Calculated properties

HSE06 predicts that CsScO₂ (P6₃/mmc, hexagonal) has a net magnetic moment μ of 0.00 μ_B/atom.
r2SCAN gives Mg₅W₂N₇ (P1̄, triclinic) a net magnetic moment μ of 0.00 μ_B/atom.
r2SCAN+rVV10 predicts that Mg₃Ni₂Sn (Fd3̄m, cubic) has a net magnetic moment μ of 0.00 μ_B/atom.
r2SCAN+rVV10 gives SrOsSi (P4/nmm) a net magnetic moment μ of 0.00 μ_B/atom.
r2SCAN predicts that Ga₇TcSi₈O₂₈ (P1, triclinic) (remark: the magnetic order is undecided) has a net magnetic moment μ of 0.05 μ_B/atom.
HSEsol gives palmierite-type strontium orthovanadate a net magnetic moment μ of 0.00 μ_B/atom.
r2SCAN+rVV10 gives ScInP₂ (P3m1, trigonal) a net magnetic moment μ of 0.00 μ_B/atom.
r2SCAN+rVV10 gives HoGeTe₃ (R3̄, rhombohedral) (remark: 4f moments left out) a net magnetic moment μ of 0.00 μ_B/atom.